First-principles data

| formula | symmetry | case | method | remark | result |
|---|---|---|---|---|---|
| YLu$_{2}$F$_{3}$Br$_{6}$ | C2/m | uniaxial strain ε = -0.5% along [001] | PET-OMAD-S+D3(BJ) (machine-learned potential) | - | lowest optical phonon at the zone centre (negative if imaginary) 32.23 cm⁻¹ |
| Ni7Al | I4/mmm | -0.75% biaxial strain in the (100) plane | HSE06 | - | calculated band gap 0.00 eV |
| MgY$_{4}$Se$_{7}$ | Cm | uniaxial strain ε = +1% along [010] | PBEsol | without LO-TO splitting | highest zone-center phonon frequency 247 cm⁻¹ |
| silver carbonate | P2$_{1}$/m | P = 7.5 GPa | MACE-MPA-0 (machine-learned potential) | - | lowest optical phonon at the zone centre (negative if imaginary) 23.31 cm⁻¹ |
| CdHg$_{3}$Se$_{4}$ | I$\bar{4}$2m | - | PET-OMat-S (machine-learned potential) | - | volume 30.6 Å³ per atom |
| tetragonal scheelite lutetium niobate | - | +1% (001) biaxial strain, out-of-plane dimension fixed | r²SCAN | - | mean distance to the nearest neighbour 1.952 Å; shortest distance from Lu to its first shell of neighbours 2.314 Å; longest distance from Lu to its first shell of neighbours 2.346 Å |
| ZnGePAs | R3m | - | r²SCAN | - | formation energy -0.21 eV per atom |
| LuPd | Pm-3m | on the lattice of ScPd | LDA | - | density of states within about 0.2 eV of the Fermi level 0.520 states/eV per atom; mean Fermi velocity 8.052 10⁵ m/s |